Simulation summary

crystal  symmetry  case  experiment  theory  remark  E_f [eV per atom]
Pd3Ba2P3  Immm  -  -  vdW-DF3-opt1  doubtful: it includes the strain energy of another functional's geometry  -0.90
PtRbCsCl4Br2  I-4m2  -  -  DFT (r2SCAN)  -  -1.45
MgCd  P4/mmm  -  MgCd (Pmma): formation enthalpy -16.7 kJ/mol (298 K)  MACE-MPA-0 (machine-learned potential)  -  -0.09
V3NbCN3  P3m1  -  -  RPA@PBEsol  doubtful: it includes the strain energy of another functional's geometry  -0.83
LiGeBiS3  P3m1  -  -  MACE-MPA-0 (machine-learned potential)  -  -0.56
GaCo3Fe2  C2/m  -  -  DFT (LDA)  doubtful: it includes the strain energy of another functional's geometry  -0.07
SnPd4In  Cmmm  -  -  DFT (PBEsol)  -  -0.47
HgZn2Co3Zr3  Amm2  Amm2 site ordering, fraction of unlike pairs = 50%  -  DFT (PBEsol)  -  -0.30
OsCrTa2  P4/mmm  -  -  optB86b-vdW  -  -0.29
Li2Ga2SiS6  Cc  -  -  DFT (PBEsol)  -  -0.94
AgAu  P4/nmm  -  Ag0.5Au0.5 (alloy, Fm-3m): formation enthalpy -0.95 kcal/mol (solid solution)  RPA@r²SCAN  doubtful: it includes the strain energy of another functional's geometry  -0.01
Sn3CuNd  I4mm  -  -  MACE-MPA-0 (machine-learned potential)  not the ground state  -0.27
Ba2CdAs2  Ibam  -  -  WC  doubtful: it includes the strain energy of another functional's geometry  -1.01
Y3Li2NaS6  C2/m  -  -  hybrid DFT (HSE06)  -  -2.06
MoV4Si3  I4/mcm  -  -  DFT (PBEsol)  -  -0.59
Ta2Si3C2Ge3  R3m  -  -  PET-MAD-S 1.6 (machine-learned potential)  -  0.38